Calculations on molybdenum oxide (Mo3O5) (space group P-3, trigonal) with r2SCAN+U yield a cell volume per atom of 12 Å^3/atom. Calculations on Be2ClP (space group I-42d, tetragonal) with HSE yield a calculated band gap of 3.2 eV.